Simulation summary

## amorphous form of InGaZnO₄, O atom (bonded to 1 In, 1 Ga and 2 Zn at 1.84 to 2.30 Å), quenched structure 1, no defects
LAK on r2SCAN geometries results
remark: such values missed their lab check; a learned potential made the glass
¹⁷O quadrupolar coupling constant C_Q: -3.46 MHz